DFT results

| formula | system | theory | E_def,surf [eV] | energy cost of distorting the adsorbate from its free geometry to its adsorbed geometry [eV] | interaction energy between the distorted adsorbate and distorted surface [eV] | non-local van der Waals contribution to the adsorption energy [eV] |
|---|---|---|---|---|---|---|
| CH3COOH adsorbed on bare Ni(100) | coverage 1.04 per nm², intact | r2SCAN+rVV10 | 0.20 | 2.35 | -3.87 | -0.40 |